First-principles data

Within PET-OMAD-S (machine-learned potential), Ag2SrBaSb2 (P-3m1) (remark: without LO-TO splitting) is found to have a top zone-centre optical mode of 155 cm⁻¹.
Within MACE-MPA-0 (machine-learned potential), Ta2Ca3O8 (R-3m) (remark: without LO-TO splitting) is found to have a top zone-centre optical mode of 869 cm⁻¹.